We ran r²SCAN+rVV10 on radium barium iridium telluride (Ra6BaIr2Te2) (P-3m1, No. 164) and found that its formation enthalpy is -0.7 eV atom⁻¹. We ran r²SCAN+rVV10 on magnesium beryllium telluride (Mg3BeTe4) (P-43m, No. 215) and found that its volume per atom is 30 Å3/atom. We ran Boltzmann transport with scattering in proportion to the density of states (r²SCAN's bands fitted to HSE06's, with spin-orbit coupling) on AgAt (F-43m, No. 216) and found that its thermopower at p = 10²⁰ cm⁻³ and T = 300 K with a scattering rate proportional to the density of states is 71 μV/K. We ran GGA-PBEsol on copper silicide (Cu3Si) (I4/mmm, No. 139) and found that its total magnetic moment per atom is 0.0 μB/atom. We ran Meep, on r²SCAN with the gap of HSE06 on La3SbO3 (Fmmm, No. 69) (gap: HSE06, wavelength: 193, period: 100, width: 30, height: 150) and found that its wire-grid PER at 193 nm is 30.1 dB and its TM transmittance of the wire-grid polarizer at 193 nm is 29 %. When lithium calcium scandium oxide (Li2Ca3Sc4O8) (P-3m1, No. 164) is calculated with r²SCAN, the formation enthalpy is -2.9 eV atom⁻¹. We ran HSE06 on NF3 (F23) and found that its calculated smallest direct gap is 8.62 eV. We ran HSE06 on NbNF2 (I4cm, No. 108) and found that its calculated smallest direct gap is 2.27 eV.